[DFT-PBEsol] BaFe2O14P4 (C2/c, no. 15) (remark: not the ground state): magnetic moment per atom = 0.48 μB/atom
[OFR2] BaFeO6Sb (P312, no. 149), spins ferromagnetic: magnetic moment per atom = 0.33 μB/atom
[DFT (LDA)] CrFe3 (R-3m, no. 166): magnetic moment per atom = 1.37 μB/atom
[v2-sregTM] Nb3CrC2N2 (P3m1), spins ferromagnetic: magnetic moment per atom = 0.22 μB/atom
[DFT (r2SCAN)] Ga6MoNb (P4/mmm, no. 123): magnetic moment per atom = 0.10 μB/atom
[DFT-PBEsol] CuFeGa2Ir2Ti2 (P-4m2, no. 115), -1% biaxial strain in the (001) plane: magnetic moment per atom = 0.08 μB/atom
[LAK] C8Si6TaV (Pm, no. 6), -3% uniaxial strain along [100]: magnetic moment per atom = 0.09 μB/atom
[DFT (r2SCAN)] LiMnAs (P4/nmm) (remark: not the ground state; doubtful: it relaxed to a cell whose proportions differ from the given one's by over 8%): magnetic moment per atom = 1.63 μB/atom
[BLYP] CrCu2 (I4/mmm, no. 139): magnetic moment per atom = 0.00 μB/atom
[DFT-PBEsol] Fe6GaTl (P4/mmm, no. 123): magnetic moment per atom = 1.75 μB/atom
[SCAN] NiReSn (P-43m, no. 215): magnetic moment per atom = 0.17 μB/atom
[DFT (r2SCAN)] MnMo2 (I4/mmm, no. 139), on the lattice of Nb2Mn: magnetic moment per atom = 0.85 μB/atom
[DFT (LDA)] Fe3Ni2Pt (P3m1, no. 156), on the lattice of Ru3PtNi2: magnetic moment per atom = 1.57 μB/atom
[MS-PBEl] Fe2MnPd (Fm-3m, no. 225), at 20 GPa: magnetic moment per atom = 1.93 μB/atom
[r2SCAN+rVV10] Ba2VInAl2S8 (P-42m), on the lattice of Sr2VInAl2S8: magnetic moment per atom = 0.14 μB/atom
[r2SCAN+rVV10] MoTe8VW2 (P3m1, no. 156), -0.75% biaxial strain in the (0001) plane: magnetic moment per atom = 0.08 μB/atom